Calculated properties

* pristine (010) facet of Pnma NiSi (smallest lattice constant b), C atom (bonded to 3 H and C; one of 3 alike) of intact adsorbed tBuOH, coverage = 0.89/nm2: PBEsol ΔSCF on r2SCAN+rVV10 geometries (remark: its lab check passed, but had no case like this; the thin slab distorts; the surface is metastable, as it has a lower form; the hole is probably overscreened in this small cell) binding energy of the C 1s photoemission line (zero at the Fermi level, calibrated using one measured line) 285.33 eV
* reaction MoCp(CO)2(NO)* → MoCp(CO)2* + NO* on Mo(321) precovered with 10.8 O per nm², periodic surface cell of 1.67 square nanometres: harmonic transition-state theory on RPBE//rev-vdW-DF2 (remark: may be too fast, as any rise to the separated fragments isn't counted) log₁₀ of the forward rate constant k_f (s⁻¹) at 200 °C 4.6, log₁₀ of the forward rate constant k_f (s⁻¹) at 300 °C 6.1, log₁₀ of the forward rate constant k_f (s⁻¹) at 400 °C 7.1, base-10 logarithm of the reaction probability per incident gas molecule at 300 °C, if not blocked by the layer -16.0
* amorphous In-Ga oxide (In:Ga = 1:1), In atom (neighbours O at 2.05, 2.06, 2.08, 2.22 and 2.23 Å; nearest metal In at 3.29 Å; 2.56 Å from the defect) at interstitial H (charge +1; as a hydroxyl; nearest metals Ga at 2.4 Å, In at 2.6 Å, In at 2.6 Å, In at 2.7 Å and In at 2.9 Å): DFT (r2SCAN) (remark: such values missed their lab check, which had only other elements; a learned potential made the glass) quadrupole coupling constant C_Q of ¹¹⁵In 200 MHz, quadrupole asymmetry parameter η 0.54
* monoclinic HfO2(001) after fluorination, with 7.6 F atoms/nm² in bridge sites, C atom (in C5HF6O2; bonded to 3 F and C; C-F 1.32 to 1.39 Å, C-C 1.55 Å) of reacted hexafluoroacetylacetone (enol) (split into C5HF6O2 (on Hf) and H (on O)), coverage = 0.95/nm2: r2SCAN ΔSCF on r2SCAN+rVV10 geometries (remark: not checked against measurements; one of several forms of this termination; the surface is metastable, as it has a lower form; other products may be lower) initial-state part of the C 1s shift (relative to C bonded to 3 F and C in gaseous Hhfac, 1.34, 1.34, 1.34 and 1.52 Å from its heavy neighbours) 0.60 eV
* ZnEt2 adsorbed on bare GaP(110), coverage 0.80 per nm², reacted: split into ZnC2H5 (on P) and C2H5 (on Ga), 1 Zn-C bond opened: rev-vdW-DF2//r2SCAN+rVV10 (remark: the same calculation in r2SCAN+rVV10 missed its lab check; other products may be lower) energy of reactive adsorption from the gas phase, negative for exothermic adsorption -1.55 eV
* Ta on the Al site at the (112)[1-10] symmetric tilt grain boundary of θ-CuAl2, with 1.21 solute atoms per square nanometre: LAK + Landauer transport (remark: the same calculation in r2SCAN missed its lab check on pure metals' clean boundaries; may include another fault beside the boundary; a lower structure may exist; may not be converged) change in specific resistance relative to the clean grain boundary 0.308 fΩ m², specific resistance (resistance × area) 0.920 fΩ m², R̄ 47.3 %, specific Landauer conductance (per unit area) 0.5136 ×10¹⁵ S/m²
* hafnon (hafnium orthosilicate), P_Si-P_Si complex, charge +1, spin 1/2, about C1 symmetry, nucleus: Hf with 8 O at 2.10 to 2.37 Å, 3.52 Å from the atom with the most spin: PBEsol on HSE06 geometries (remark: this charge is never the stable one; the isotropic part lacks core polarization) A_iso(¹⁷⁷Hf) -5.98 MHz, ¹⁷⁷Hf dipolar HFC A_dip (A∥ = A_iso + 2A_dip) 0.60 MHz
* polar orthorhombic (Pca21) HfO2 with Ba on 3.12% of the cation sites and Ta on 6.25% of the cation sites, stress-free, one quasi-random Hf29Ta2BaO64 cell, single domain, axis 1 the long one and 3 along the polarization as counted from fluorite: DFT-PBEsol (remark: not checked against measurements) elastic tensor component C11 360 GPa, elastic tensor component C22 378 GPa, elastic tensor component C33 358 GPa, elastic tensor component C23 128 GPa, elastic tensor component C13 109 GPa, elastic tensor component C12 145 GPa
* TiB2 (P6/mmm), F migration by the interstitial mechanism, in the fastest direction, within the (001) plane, under 1 bar each of HF and H2, as if the solution stayed dilute and no compound formed: RPBE + harmonic transition-state theory on rescaled r2SCAN geometries and vibrations (remark: not checked against measurements) log10 permeability in atoms/(m·s) at 100 °C -89.1, log10 permeability in atoms/(m·s) at 400 °C -41.5, log10 permeability in atoms/(m·s) at 800 °C -19.4
* hydroxylated β-Ga2O3(010), with 5.8 terminal OH and 5.8 bridging OH per nm², reaction O-H* + SnCl4 → O-SnCl3* + HCl (first ligand exchange), 1.37 nm² cell: transition-state theory on rev-vdW-DF2//r2SCAN+rVV10 (remark: r2SCAN+rVV10 missed its lab check on barriers) log10 of the rate in s⁻¹ per unoccupied site for gas-phase reactant at 1 Torr crossing the barrier at 300 °C 1.6, log10 of the rate in s⁻¹ per unoccupied site for gas-phase reactant at 1 Torr crossing the barrier at 400 °C 1.3, log₁₀ of the first-order rate constant for reaction from the adsorbed state, in s⁻¹, at 100 °C -3.3, log₁₀ of the first-order rate constant for reaction from the adsorbed state, in s⁻¹, at 200 °C 0.0, log₁₀ of the first-order rate constant for reaction from the adsorbed state, in s⁻¹, at 300 °C 2.2, log₁₀ of the first-order rate constant for reaction from the adsorbed state, in s⁻¹, at 400 °C 3.7
* the gas-phase protolysis Ga(C2H5)I2 + HI → GaI3 + C2H6: CCSD(T)//ωB97X-D3(BJ) H(products) − H(reactants) at 298 K -117.8 kJ mol⁻¹
* cubic ordered ZnSe0.25S0.75 (No. 215), Ir_Zn center, ordered alloy: DD-RSH-CAM highest stable charge state 2 e
* bare θ-TaN(0001), ending in Ta, ordered monolayer of the carboxylic acid C19H38O2 (R-COOH → RCOO* + ½ H2, R = octadecyl), 3.84 molecules per nm², 2 per cell: rev-vdW-DF2 (remark: not checked against measurements) work function Φ of the uncoated substrate 5.26 eV
* Co at the Σ5 (001) twist grain boundary in fcc Cu, substituting for Cu, 1.56 solute atoms per nm²: r2SCAN + Landauer transport (remark: this method missed its lab check on pure metals' clean boundaries; the functionals differ widely on the added resistance; what a magnetic solute adds depends strongly on the functional; may not be converged) change in specific resistance relative to the clean grain boundary 0.009 fΩ m², specific resistance (resistance × area) 0.167 fΩ m², R̄ 15.6 %, specific Landauer conductance (per unit area) 0.9337 ×10¹⁵ S/m²
* tetragonal AlN2Ti (No. 141), Br_i migration, ground state Br_N with the N atom pushed out, fast direction lying in (001), p(HBr) = p(H2) = 1 bar, infinite dilution, compound formation suppressed: r2SCAN+rVV10 + harmonic transition-state theory on rescaled r2SCAN geometries and vibrations (remark: not checked against measurements; the small cell strains the interstitial, raising its energy; the small cell strains the saddle, raising its energy; one saddle of the network is mostly a move of host atoms, with an assumed prefactor; a lower path may have been missed) log10 permeability in atoms/(m·s) at 100 °C -181.2, log10 permeability in atoms/(m·s) at 400 °C -93.3, log10 permeability in atoms/(m·s) at 800 °C -52.5
* (111) surface of CaF2, ligand transfer F* + SiCl4 → Cl* + SiFCl3, which hands Cl to a top Ca atom (originally bonded to 7 F), in-plane supercell area: 1.52 nm2: RPBE//r2SCAN+rVV10 (remark: r2SCAN+rVV10 missed its lab check on barriers) activation energy from the initial state 0.83 eV, reverse barrier from the adsorbed products 1.27 eV